Computed values

Compound & Symmetry & System & Theory & Result & observed \\
\hline
Mg3IrO6 & R-3 & - & r2SCAN & volume 10.8 Å³/atom & - \\
CoAl2O4 & Fd-3m & - & r2SCAN & largest atomic moment 2.44 μB; magnetisation 0.00 T; lead of parallel spins over the best other order -17 meV per magnetic atom & ordered moment = 1.9 μB (spinel, for Co, collinear, along [001]) \\
Sr4Zr4O11 & Pm & interstitial Br & r2SCAN & volume that one added Br atom takes up 19.1 Å³; change of the cell's net moment with one Br atom added 0.00 μB & - \\
CuGeSbTe & R3m, No. 160 & - & r2SCAN+rVV10 & volume 26.8 Å³/atom & - \\
Sr16ZnCo7Nb8O48 & Fm-3m, No. 225 & - & r2SCAN+U & net magnetic moment 0.01 μB/atom & - \\
BaLa2ZnS5 & I4/mcm, No. 140 & - & r2SCAN+rVV10 & net magnetic moment 0.00 μB/atom & - \\
Ca6Pd5 & I4/mmm & (001) surface & r2SCAN & surface energy 0.47 J/m2 & - \\
HfTaC2 & R-3m & (01-18) surface & r2SCAN & adsorption energy of H by r2SCAN -0.22 eV & - \\
SrCo2Ge2 & I4/mmm, No. 139 & - & r2SCAN & formation energy -0.36 eV/atom & - \\
Ag3SbS4 & Pmn21 & - & r2SCAN & energy of the cheapest swap of two unlike atoms 2.59 eV & - \\
GeSb2Se4 & R-3m & - & vdW-DF-cx & formation energy -0.26 eV/atom & - \\
NiPdSi2 & Pmn21 & - & r2SCAN & bulk modulus 170 GPa & - \\